DFT results

We ran PBE (216 sites) and PyCCE on NV⁻ in diamond at (+0.5, +0.5, 0)% strain, 2.4% ¹³C and found that its nuclear-spin memory qubits per defect center is 0.847, its FID time T2* is 0.587 µs and its Hahn-echo coherence time T2 is 0.423 ms.